Q: What does DFT-r2SCAN give for orthorhombic Zr2Co2Pb intermetallic (Cmmm)?
A: The largest atomic magnetic moment is 1.25 μ_B, the μ_0M_s is 0.00 T, the modulus of the electron spin polarization P(EF) is 0.00 % and the min(E_non-FM) − EFM is -13 meV per magnetic atom.

Task: estimate the DFT-r2SCAN result for hexagonal CePt2B (cerium platinum boride) (P6222) (remark: the magnetic order is undecided).
Answer: largest atomic magnetic moment 0.92 μ_B, μ_0M_s 0.17 T and modulus of the electron spin polarization P(EF) 27 %